Calculated properties

## Zr₂Al₂O₇ in the amorphous state, reaction Zr-O + HCl → Zr-Cl + H-O of one molecule with one Zr-O bond, one 2.32 Å bond taken as typical, Zr (attacked, 8 O neighbours) and O (leaving, 2 Al and 2 Zr neighbours at 95°, 97° and 107° to the bond), once reacted
r²SCAN+rVV10 results
remark: a learned potential made the glass; other bonds change too; the molecule falls apart with no barrier; the attacked bond doesn't fully break
q_Bader(attacked Zr): 2.65 e
Bader charge on the leaving O atom: -1.44 e
q_Bader(Cl of the molecule): -0.74 e
q_Bader(transferred H): 0.64 e